According to DFT-HSE06, AgAlF6 (R-3, #148) has a formation energy of -2.09 eV/atom.